Calculated properties

Within r2SCAN with HSE06 band edges, a beryllium-on-lithium antisite defect in BeLiP [P4/nmm, #129] is found to have a ZPL energy for hole capture by the 0 charge state of 1.60 eV, a dFC (hole capture, initial charge state 0) of 0.27 eV, an emission peak energy for radiative hole capture in charge state 0 of 1.33 eV and a PL band width W(300 K) for hole capture by the 0 state of 0.31 eV.
A fluorine-for-oxygen substitution in WY₂O₆ [P2₁2₁2₁, #19] (Wyckoff position 4a (0.08, 0.84, 0.03)) was studied in r2SCAN with HSE06 band edges, where its ZPL energy for hole capture by the 0 charge state equals 4.10 eV, its dFC (hole capture, initial charge state 0) equals 0.97 eV, its mean phonon energy Eph for capture of a hole by the 0 charge state equals 81 meV, its HR factor S, lower limit (h⁺ capture, charge state 0) equals 12.0, its classical energy barrier for hole capture by multiphonon emission at charge 0 equals 2.52 eV and its emission peak energy for radiative hole capture in charge state 0 equals 3.13 eV.